Task: estimate the r2SCANh result for orthorhombic Cd2SSe (Pmn21).
Answer: calculated bandgap energy 1.75 eV

Task: estimate the DFT-PBEsol result for cubic AgTl2AlF6 (Fm-3m).
Answer: calculated bandgap energy 2.90 eV

Task: estimate the DFT-r2SCAN result for rhombohedral Al4PAs3 (R3m) (+2% biaxial strain in the (0001) plane).
Answer: calculated bandgap energy 1.70 eV

Task: estimate the HISS+SOC result for tetragonal Nb2Pt (I4/mcm) (-0.8% biaxial strain in the (001) plane).
Answer: calculated bandgap energy 0.00 eV
Experiment gives unstrained Nb2Pt (P42/mnm) a band gap of 0 eV (a metal, no gap).

Task: estimate the DFT-HSE06 result for rhombohedral Mg5Zn (R32).
Answer: calculated bandgap energy 0.00 eV

Task: estimate the DD-RSH-CAM result for cubic HgRh2O4 (Fd-3m).
Answer: calculated bandgap energy 2.32 eV

Q: What does DFT-r2SCAN give for orthorhombic Ca2SnSb2 (Immm)?
A: The calculated bandgap energy is 0.00 eV.

Q: What does DFT-PBEsol give for Ni2PdSn (P63/mmc)?
A: The calculated bandgap energy is 0.00 eV.

Task: estimate the DFT-HSE06 result for monoclinic zirconium molybdate (C2/c) (-1.6% uniaxial strain along [010]).
Answer: calculated bandgap energy 4.37 eV

Task: estimate the r2SCAN+rVV10 result for hexagonal AuZn2Al6 (P-62m) (on the lattice of NiZn2Al6).
Answer: calculated bandgap energy 0.00 eV

Task: estimate the B3PW91 result for monoclinic Lu2C3N6 (C2/m) (on the lattice of Y2C3N6).
Answer: calculated bandgap energy 4.02 eV

Task: estimate the DFT-HSE06 result for rhombohedral TaNb2N3 (R32).
Answer: calculated bandgap energy 0.00 eV